Simulation summary

| crystal | symmetry | system | method | remark | ΔVm (> 0 if the migration barrier rises under compression) [Å³] | slope of migration energy vs. tensile biaxial strain in the (001) plane [meV/%] | (∂Em/∂ε)_min over orientations, uniaxial stress along [100], tension positive [meV/%] | (∂Em/∂ε)_max over orientations, uniaxial stress along [100], tension positive [meV/%] |
|---|---|---|---|---|---|---|---|---|
| wurtzite ZnO | P63mc | Si migration by the vacancy mechanism, path: the lowest for long-range travel within one plane, on Zn's site, paired with a vacancy of Zn, charge 0 | DFT (r2SCAN) | a rival form or path lies close; not checked against measurements | -3.0 | 12 | -10 | 25 |